First-principles data

Formula, Symmetry, Case, Theory, Remark, Result
tetragonal Cs2AuMnBr6, "I4/mmm, no. 139", -, GGA-PBEsol, -, hole mass (harmonic mean over directions) 0.256 m_e; shear modulus (Hill average) 7.64 GPa; Young's modulus (Hill average) 19.52 GPa; elastic constant C11 22.55 GPa; elastic constant C12 13.61 GPa; elastic constant C13 5.37 GPa
(100) tetragonal gadolinium ditelluride surface, "P4/nmm, no. 129", 11.0 Å thick film, HSE, -, magnetic moment 2.3 μB per atom
hcp Sn, P63/mmc, "(11-20) surface, 10.1 Å film", HSE03+SOC, doubtful, density of states within about 0.2 eV of the Fermi level 0.525 states/eV per atom
tetragonal ThRuSi3, "I4mm, no. 107", -, HSEsol, -, density of states within about 0.4 eV of the Fermi level 0.283 states/eV per atom
Hf4InC2As, P-6m2, "neutral In interstitial, 32-atom cell", GGA-PBEsol, -, density of states within about 0.4 eV of the Fermi level 0.275 states/eV per atom
orthorhombic ZrAgZnSn, "Pmmm, no. 47", -, r²SCAN, -, lattice constant a 4.113 Å; lattice constant b 4.225 Å; lattice constant c 4.390 Å
triclinic Li2AgMnCl6, "P1, no. 1", -, r²SCAN, -, largest spin moment on one atom 3.881 μB
(100) tetragonal CeRu2P2 surface, "I4/mmm, no. 139", 8.0 Å thick film, TASK, -, density of states within about 0.2 eV of the Fermi level 0.880 states/eV per atom